{"compound": "cassiterite (SnO2)", "system": "Zr incorporated on the Sn sublattice, charge 0, atom: O with 2 Sn at 2.05 to 2.07 Å and 1 Zr at 2.09 Å, 2.1 Å from the defect", "method": "PBEsol ΔSCF on r²SCAN geometries", "remark": "such values missed their lab check", "ΔBE(O 1s) vs. defect-free bulk [eV]": -0.17}
{"compound": "amorphous SiO2 with 4.1 Si-CH3 per nm²", "system": "recoil ejection of O from the surface, kick along the outward normal to the O atom, which has 2 O-Si bonds to the surface and lies 1.86 Å below the highest atom, 1.45 nm² cell at 0 K, one trajectory after a recoil of 10.5 eV", "method": "r²SCAN molecular dynamics", "remark": "a learned potential made the glass", "peak restoring force on O [eV/Å]": 7.48, "vertical rise Δz of O at maximum force [Å]": 0.80, "polar emission angle as the O comes clear of the surface [°]": 16, "in-plane E_k of the O recoil as it escapes the surface [eV]": 0.04, "slab KE as O clears the surface [eV]": 1.13, "displacement of the most displaced slab atom as the oxygen atom clears the surface [Å]": 0.77}
{"compound": "(B, Lu)-codoped w-AlN with B on 16.7% and Lu on 16.7% of cation sites", "system": "fully relaxed, single Al32B8Lu8N48 SQS", "method": "r²SCAN+rVV10", "remark": "not checked against measurements", "unit-cell edge length a [Å]": 3.157, "c-axis lattice constant [Å]": 4.919}
{"compound": "hydroxylated m-HfO2(-111) with 2.3 terminal and 2.3 bridging OH groups per nm²", "system": "band of the bend of OH bonded to two Hf (the higher in wavenumber of 2 such; 2 modes per cell) at the reacting site before the step O-H* + HfCl4 → O-HfCl3* + HCl, cell area 1.3 nm²", "method": "DFT-PBEsol", "remark": "such values missed their lab check in r2SCAN+rVV10", "intensity-weighted average harmonic wavenumber [cm^-1]": 1138}
{"compound": "freestanding ZrO2 membrane with (101) faces and 4 cation layers, derived from the polar oIII polymorph (Pca2_1)", "system": "polar axis along c, 3 H2O adsorbed on each surface and 1 H⁺ transferred from the positive to the negative surface per 37 Å² cell", "method": "r²SCAN+rVV10", "remark": "not checked against measurements", "average M–O_3c bond length on the negative polar face [Å]": 2.12, "mean net atomic charge from Bader analysis for oxygen bonded to 3 cations on the face at the negative end of the polarisation [e]": -1.32, "average cation–OH bond length for 1-fold coordinated OH on the negative polar surface [Å]": 2.23, "mean atoms-in-molecules (AIM) charge of OH linked to 1 cation on the negatively poled face [e]": -0.70, "mean metal–OH distance for OH bonded to 2 metal atoms at the negative polar face [Å]": 2.22, "avg. Bader partial charge of OH (bound to 2 cations, negative polar surface) [e]": -0.71}
{"compound": "clean Mo(110) surface", "system": "surface Mo atom (bonded to 10 Mo, and to N of the adsorbate; level with the adsorbate-free surface's top heavy atom; one of 3 alike) beside intact adsorbed N2O, adsorbed at a surface density of 0.89 × 10¹⁴ per cm²", "method": "RPBE ΔSCF on r²SCAN+rVV10 geometries", "remark": "at best metastable, as a reacted form is lower", "Mo 3d5/2 XPS peak position on a Fermi-referenced binding-energy scale calibrated with one measured line [eV]": 227.79, "Mo 3d5/2 CLS relative to the substrate component [eV]": -0.11}
{"compound": "bare Ru(0001) surface", "system": "ordered monolayer of the carboxylic acid C13H10O2 (R-COOH → RCOO* + ½ H2, R = biphenyl-4-yl)", "method": "BEEF-vdW on rev-vdW-DF2 geometries", "remark": "this kind of calculation missed its lab check", "grafting density σ with minimum energy per molecule (σ = 3.17, 3.97 or 4.54) [molecules/nm²]": 3.97}
{"compound": "gaseous PO(OMe)2⁺", "system": "singlet, cation of: dimethoxooxophosphorus", "method": "ωB97X-D3(BJ)", "distance from the P centre to the nearest ligand O atom [Å]": 1.437, "largest P–O separation between centre and ligand [Å]": 1.511, "smallest O–P–O bond angle [°]": 107, "θ_max(O–P–O) [°]": 127}
{"compound": "gaseous trifluoroacetic acid (CF3COOH)", "system": "C atom (bonded to 3 F and C), isolated gas-phase molecule", "method": "r²SCAN+rVV10", "smallest bonded C–F distance [Å]": 1.33, "max. C-F bond distance [Å]": 1.34, "bond length d(C-C) [Å]": 1.54}
{"compound": "TiSi2", "space_group": "Fddd, orthorhombic", "system": "Rh incorporated on the Ti sublattice, cell axes in order of increasing length a, b, c", "method": "DFT-r2SCAN", "defect relaxation volume (192-site supercell) [Å3]": -4.3, "shortest defect–Si distance [Å]": 2.53, "QTAIM charge of the Rh defect atom [e]": -0.77}
{"compound": "the reaction CH3C(O)CHC(CH2)O* → CH3C(O)CHCCH2* + O* on Al/Sc-terminated Al3Sc(111)", "method": "optB88-vdW//rev-vdW-DF2", "remark": "the same calculation in rev-vdW-DF2 missed its lab check", "activation energy from the adsorbed reactant [eV]": 0.41}
{"compound": "C", "space_group": "Fd-3m, cubic", "system": "substitutional W, neutral charge state, spin magnetic moment 2 μ_B", "method": "DFT-HSE06", "remark": "from a small supercell, whose images affect the defect strongly", "d_W–C (4 nearest C) [Å]": 1.86, "W–C bond-stretching stiffness for each of the 4 C atoms closest to W [eV/Å²]": 37.8}
{"compound": "MgO", "space_group": "Fm-3m, cubic", "system": "(110) cleavage, stepped fracture surface, lateral cell size 4.20 Å by 5.93 Å", "method": "r²SCAN+rVV10 on r²SCAN geometries", "remark": "not checked against measurements", "work of cleavage into two relaxed surfaces with the energetically most favourable structure found at the r2SCAN level [J/m²]": 4.12}
{"compound": "α-Al2O3", "system": "Ag incorporated on the Al sublattice, defect charge -2, Ag relaxes away from the ideal site", "method": "DFT-PBEsol", "d(Ag–O) for the 3 closest O neighboring Ag or its starting site [Å]": 2.06, "k_stretch(Ag–O) for the 3 nearest O neighbouring Ag or its starting site [eV/Å²]": 11.3, "d(Ag–O) for the 4th–6th nearest O atoms among those neighbouring Ag or its original site [Å]": 2.53, "Ag–O bond-stretching force constant (4th to 6th closest O atoms among the neighbours of Ag and of its original site) [eV/Å²]": 2.1}
{"compound": "Langmuir–Hinshelwood step H2* + Br* → HBr* + H* on Al-terminated Al3Ti(110)", "method": "rev-vdW-DF2", "remark": "not checked against measurements", "ΔE of reaction with adsorbates at infinite separation [eV]": 1.16}
{"compound": "Pd2BaP4", "space_group": "I4/mmm, tetragonal", "system": "geometry optimized at the r²SCAN level", "method": "DFT-PBEsol", "ballistic conductance per unit area across the (001) plane [×10¹⁵ S/m²]": 0.209, "ballistic conductance per unit area across the (100) plane [×10¹⁵ S/m²]": 0.265, "ballistic conductance per unit area across the (110) plane [×10¹⁵ S/m²]": 0.280, "ballistic conductance per unit area across the (101) plane [×10¹⁵ S/m²]": 0.248, "ballistic conductance per unit area across the (111) plane [×10¹⁵ S/m²]": 0.259}
{"compound": "adsorbed H2O on β-Si3N4(0001) terminated with 6.0 Cl plus 6.0 NH per nm²", "system": "undissociated, 0.67 molecules/nm²", "method": "r²SCAN+rVV10", "remark": "at best metastable, as a reacted form is lower in r2SCAN+rVV10", "closest nonbonded contact between adsorbate H and surface Cl [Å]": 2.75, "largest Δd(O-H) on adsorption [Å]": 0.002}
{"compound": "Co(CO)3 adsorbed on Co(0001)", "method": "r²SCAN+rVV10//rev-vdW-DF2", "remark": "the same calculation in rev-vdW-DF2 missed its lab check; a ligand is bound by another atom than usual", "formation energy relative to Co(s), CH4(g), H2O(g) and H2(g) [eV]": 4.83}
{"compound": "Ga2O3 with an amorphous structure", "system": "O atom (bonded to 3 Ga; 2.62 Å from the defect) at an O vacancy (charge +2; the missing O was bonded to 3 Ga; nearest metals Ga at 1.9 Å, Ga at 2.1 Å, Ga at 2.3 Å, Ga at 3.0 Å and Ga at 3.1 Å)", "method": "DFT-r2SCAN", "remark": "not checked against measurements; a learned potential made the glass; includes a lasting rearrangement of the glass; without the cell's charged background, about 0.2 eV higher per unit of positive charge; with the core hole its sign may differ", "initial-state O 1s core-level binding energy shift relative to the O average in the defect-free film [eV]": -0.19, "initial-state ΔBE(O 1s) vs. the same atom without the defect [eV]": 0.07}
{"compound": "BiBa2", "space_group": "I4/mmm, tetragonal", "system": "geometry optimized at the r²SCAN level", "method": "DFT-r2SCAN", "remark": "without dispersion, so weakly bound layers or chains may lie too far apart", "average Fermi velocity [×10⁵ m/s]": 3.76}
{"compound": "diamond cubic Si", "space_group": "Fd-3m", "system": "In on Si's site next to interstitial O, charge +1, Cs symmetry", "method": "RPBE at r²SCAN's lattice", "remark": "the structure may be metastable in r2SCAN", "average O–Si bond length (2 bonds of the defect O, 64-site supercell, single k-point) [Å]": 1.673}
{"compound": "Ir(CH2CHCH2)3* → Ir(CH2CHCH2)2(CH2CCH2)* + H* on Ir(111)", "method": "harmonic transition-state theory on RPBE//rev-vdW-DF2", "remark": "the reactant is unbound in this method, so this means little", "decadic logarithm of the forward rate coefficient in s⁻¹ at 200 °C": 10.1, "decadic logarithm of the forward rate coefficient in s⁻¹ at 300 °C": 10.7, "decadic logarithm of the forward rate coefficient in s⁻¹ at 400 °C": 11.1}
{"compound": "orthorhombic RuB2", "system": "r²SCAN geometry, a < c < b setting", "method": "r²SCAN + Boltzmann transport with a constant mean free path", "remark": "this method missed its lab check; a component's sign depends on the scattering that is assumed; the bands' parts of the mean Hall coefficient nearly cancel, so unequal scattering could change even its sign", "295 K ordinary Hall coeff. (low field, B along a, − for electrons, + for holes) [×10⁻¹⁰ m³/C]": -2.67, "ordinary Hall coefficient for B ∥ b and ω_cτ ≪ 1 at 295 K (R_H < 0 for electrons) [×10⁻¹⁰ m³/C]": -0.785, "ordinary Hall coefficient R_0 in the low-field limit (T = 295 K, H ∥ c, negative for electrons) [×10⁻¹⁰ m³/C]": 4.18, "295 K ordinary Hall coeff. (low field, avg. over directions, − for electrons, + for holes) [×10⁻¹⁰ m³/C]": 0.244}
{"compound": "gaseous ZrF2Cl⁻", "system": "singlet, anion of: chlorodifluorozirconium", "method": "ωB97X-D3(BJ)", "ω_1 (harmonic, 6 modes in ascending order) [cm^-1]": 94, "ω_2 (harmonic, 6 modes in ascending order) [cm^-1]": 96, "ω_3 (harmonic, 6 modes in ascending order) [cm^-1]": 136, "ω_4 (harmonic, 6 modes in ascending order) [cm^-1]": 341, "ω_5 (harmonic, 6 modes in ascending order) [cm^-1]": 581, "ω_6 (harmonic, 6 modes in ascending order) [cm^-1]": 599}
{"compound": "InGaZnO4 with an amorphous structure", "system": "O atom (bonded to 2 Ga and 2 Zn; to 2 Ga and 1 Zn without the defect; 3.24 Å from the defect) at an O vacancy (charge +2; the missing O was bonded to 1 Ga and 2 Zn; nearest metals Zn at 2.3 Å, Zn at 3.0 Å, Ga at 3.4 Å, Zn at 3.5 Å and Ga at 3.6 Å)", "method": "DFT-r2SCAN", "remark": "not checked against measurements; a learned potential made the glass; includes a lasting rearrangement of the glass; without the cell's charged background, about 0.2 eV higher per unit of positive charge; with the core hole its sign may differ", "initial-state O 1s core-level binding energy shift relative to the O average in the defect-free film [eV]": 0.72, "initial-state ΔBE(O 1s) vs. the same atom without the defect [eV]": 0.69}
{"compound": "gas-phase dissociative ionization e⁻ + GeMe3(dmae) → GeMe3⁺ + dmae + 2 e⁻", "system": "dmae: 2-dimethylaminoethoxo", "method": "ωB97M-V//ωB97X-D3(BJ)", "remark": "not checked against measurements", "0 K thermochemical limit for the reaction [eV]": 10.25}
{"compound": "charge-compensated Al-doped tetragonal Hf0.5Zr0.5O2 (P42/nmc) with Al on 6.25% of cation sites and vacancies on 1.56% of O sites", "system": "film constrained in plane to the (001) net of the polar phase, biaxially strained by 0%, own lowest-energy orientation, alloy modeled by one Hf15Zr15Al2O63 SQS", "method": "DFT-PBEsol", "remark": "the same calculation in r2SCAN+rVV10 missed its lab check; the tetragonal cell is distorted, and is tetragonal only on average", "film energy relative to the polar orthorhombic phase (Pca2_1) film [meV per formula unit]": 13.0}
{"compound": "CHOH* → HCO* + H* on the Si-terminated (10-11) surface of hexagonal MoSi2", "method": "optB88-vdW//rev-vdW-DF2", "remark": "not checked against measurements", "ΔE of reaction with adsorbates at infinite separation [eV]": -0.90}
{"compound": "excess chlorine atom in a-Ru50Ta50", "system": "mean of the per-cell values", "method": "r²SCAN on a learned potential's geometries", "remark": "a learned potential made the glass; too high, as those sites weren't relaxed in DFT", "median energy of its other sites above the most stable [eV]": 2.14}
{"compound": "amorphous 3:1:1 indium-gallium-zinc oxide", "system": "Zn atom (bonded to 4 O; 2.52 Å from the defect) at interstitial H (charge -1; as a hydroxyl; nearest metals Zn at 2.3 Å, Zn at 2.5 Å, In at 2.5 Å, In at 2.8 Å and Ga at 3.0 Å)", "method": "DFT-r2SCAN", "remark": "such values missed their lab check; a learned potential made the glass; metals trap two of the electrons, and in HSE06 such forms are almost never as stable as charge +1; includes a lasting rearrangement of the glass", "⁶⁷Zn C_Q [MHz]": 29.0, "asymmetry parameter η of the electric field gradient tensor": 0.47}
{"compound": "free-standing rock-salt (Fm-3m) ZnO(100) slab with 6 cation layers", "system": "clean surface", "method": "LDA on r²SCAN+rVV10 geometries", "remark": "not checked against measurements", "surface energy (mean of both faces) [J/m²]": 0.97, "E − E_bulk(wurtzite, P63mc) [meV per cation]": 399.6, "energy of the crystal that it was cut from relative to the bulk wurtzite (P63mc) phase [meV per cation]": 216.6, "magnitude of the vacuum-level offset between the two faces [eV]": 0.01}
{"compound": "reactant complex of the gas-phase abstraction Al(CH3CH(CH3)O)(CH3)2 + CH3 → Al(CH3CH(CH3)O)(CH2)(CH3) + CH4", "system": "multiplicity = 2", "method": "ωB97M-V//ωB97X-D3(BJ)", "remark": "not checked against measurements", "enthalpy relative to the separated reactants at 298 K [kJ/mol]": -22.9}